Computed values

Al2Au2Ba (#12) (under an applied pressure of 0.5 GPa) was studied in PET-MAD-S 1.6 (machine-learned potential), where its enthalpy relative to the P4/nmm phase equals 40.05 meV per atom.